r2SCAN gives interfacial Cu replacing Al in the CSL-matched Al₃Sc/3C-SiC (111)/(111) interface with Si-terminated 3C-SiC (areal solute density 1/1.16 nm⁻², commensurate 4:13 surface cells, θ = 13.9°, ε(SiC) = 4.1%, 4.1%) (remark: not checked against measurements; an idealized interface, with no sites tried inside the SiC; the conductor would break within itself first; includes a transfer of charge that parted faces wouldn't have) a bulk-to-surface segregation energy (substitutional in Al₃Sc to the SiC fracture face, negative when the surface is preferred) of 1.66 eV.
r2SCAN+rVV10 gives substitutional Ru_Sc at the coincidence boundary between Al₃Sc (111) and two graphene sheets (one solute atom per 0.87 nm², matched at 3:16 surface cells, rotated by 30°, graphene strained by 1.8% and 1.8%) (remark: not checked against measurements; an idealized interface, with no sites tried inside the graphene) a fracture-surface segregation energy of a substitutional solute relative to bulk Al₃Sc, solute on the Al₃Sc side (negative if bound) of -1.20 eV.
r2SCAN gives W occupying Sc sites at the coincidence-lattice interface of Al₃Sc(111) against N-terminated TiN(111) (areal solute density 1/0.87 nm⁻², commensurate 1:4 surface cells, θ = 0°, ε(TiN) = -3.4%, -3.4%) (remark: not checked against measurements; an idealized interface, with no sites tried inside the TiN; the conductor would break within itself first) a fracture-surface segregation energy of a substitutional solute relative to bulk Al₃Sc, solute on the Al₃Sc side (negative if bound) of -1.18 eV.